Computed values

DFT (PBEsol) run on Au₂In₃Sn in R3̄m, R3̄m-ordered, unlike-pair fraction 25% finished: DOS near E_F (about ±0.4 eV) = 0.346 states/eV per atom, energy relative to the R3m ordering = 3.437 meV/atom
DFT (r2SCAN) run on triiron carbide (Fe₃C) in Pnma finished: DOS near E_F (about ±0.4 eV) = 0.579 states/eV per atom, spin polarization near E_F = -40.11 %, highest spin moment of any atom = 2.306 Bohr magnetons